First-principles data

Task: estimate the mBEEF result for Ge5Se3S3 in Cm (remark: doubtful: it includes the strain energy of another functional's geometry).
Answer: enthalpy of mixing ΔH_mix from the C2/m end members Ge5Se6 and Ge5S6 7.348 meV atom⁻¹

Task: estimate the HSE06 result for a neutral vacant P site (site 4 of 4) in InAl2P3 in R3 (48-atom cell).
Answer: calculated largest eigenvalue gap in the neighborhood of the Fermi level 1.452 eV, calculated HOMO-LUMO energy gap ΔEHL 0.000 eV, cell spin magnetic moment 1 μ_B and highest spin magnetic moment among all atomic sites 0.074 μ_B

Q: What does PET-OMat-S (machine-learned potential) give for the La2NiAl4Ge2 (100) surface in I4/mmm (4.2 Å film)?
A: The γ_surf is 1.04 J m⁻².

Q: What does r2SCAN+D3(BJ)-ATM give for Ge replacing Al in ordered In0.5Al0.5P0.5As0.5 in I2_12_12_1 (1 in 8)?
A: The energy of substitution is 2.18 eV.

Task: estimate the r2SCAN+D4 result for F substituting for O (2-fold site) in BaO8Cl2 in Fddd (1 in 32).
Answer: cell spin magnetic moment 1 μ_B and highest spin magnetic moment among all atomic sites 0.319 μ_B

Q: What does r2SCAN give for a neutral Ta vacancy (site 2 of 2) in Ta3Mo5 in P4/mmm (32-atom cell)?
A: The density of states N(E) averaged over approximately EF ± 0.4 eV is 0.680 states/eV per atom.

Q: What does PBEsol give for ordered Sr0.25Ca0.75ZnO2 in Pm?
A: The V/N is 12.2 Å3/atom.

Q: What does HSE06 give for Hf substituting for Cr in Cr3Si in Pm-3n (1 in 24)?
A: The density of states N(E) averaged over approximately EF ± 0.4 eV is 0.470 states/eV per atom.

Q: What does r2SCAN give for Mg6PtIn2 in P31m?
A: The lattice parameter a is 8.025 angstrom and the cell length c is 3.406 angstrom.

Q: What does LDA give for the (001) surface plane of low cristobalite (SiO2) (5.3 Å film) (remark: doubtful: it includes the strain energy of another functional's geometry)?
A: The γ_surf is 2.16 J m⁻².
As measured, SiO2 (amorphous) has a mean surface energy of 0.259 J/m² (296 K, surface in air, HF solution calorimetry).

Q: What does r2SCAN give for K2VBr6 in C2/m?
A: The V/N is 30.8 Å3/atom.

Task: estimate the r2SCAN result for Ti3Se in Cmcm.
Answer: heat of formation -0.71 eV/atom

Q: What does HSE12s give for the NbPdSi (010) surface in Pnma (7.5 Å film)?
A: The calculated electronic band gap is 0.00 eV.

Task: estimate the PBEsol result for BaSrSO in I-4m2.
Answer: CBM effective mass 0.46 m0

Task: estimate the r2SCAN+D3(BJ)-ATM+SOC result for a neutral vacant Se site (site 5 of 5) in Cs2PSe5 in P-1 (32-atom cell, from the pure elements) (remark: doubtful: it includes the strain energy of another functional's geometry).
Answer: E_f 0.47 eV

Task: estimate the HSE06 result for the (11-20) surface of CsAcSSe in R3m (4.5 Å film).
Answer: calculated electronic band gap 3.19 eV

Task: estimate the r2SCAN+D3(BJ) result for Ta2Sn3SSe9 in P3m1.
Answer: density of states N(E) averaged over approximately EF ± 0.4 eV 0.277 states/eV per atom

Task: estimate the HSE06 result for the Au3In4Sb2 (100) surface in Immm (9.3 Å film).
Answer: work function Φ 4.17 eV

Task: estimate the r2SCAN result for a neutral O interstitial in Nb15In in Pm-3m (32-atom cell).
Answer: max. displacement of host atoms 0.429 angstrom

Q: What does LDA give for K2PtH4 in P4_2/mnm?
A: The calculated Eg^dir is 3.122 eV.

Task: estimate the r2SCAN result for the V11Mo (001) surface in Immm (19.0 Å film).
Answer: density of states N(E) averaged over approximately EF ± 0.2 eV 1.510 states/eV per atom

Task: estimate the GLLB-SC result for Ca3Y3P3Te2S in Cm (remark: doubtful).
Answer: CBM effective mass 0.35 m0

Q: What does optB88-vdW give for Sr substituting for Rb in RbCuC2 in P42/mmc (1 in 8) (remark: doubtful: it includes the strain energy of another functional's geometry)?
A: The energy of substitution is -0.40 eV.

Q: What does HISS+SOC give for the TaPd2 (100) surface in Immm (5.7 Å film)?
A: The calculated electronic band gap is 0.00 eV.